First-principles data

PtPd2NiSi4 (Pm, monoclinic) was studied in DFT-LDA, where its DOS near EF (about ±0.2 eV) equals 0.302 states/eV per atom. In2GaAlN4 (P3m1, trigonal) (biaxially strained by +0.5% in the (0001) plane) was studied in DFT (PBEsol), where its me* equals 0.09 m₀.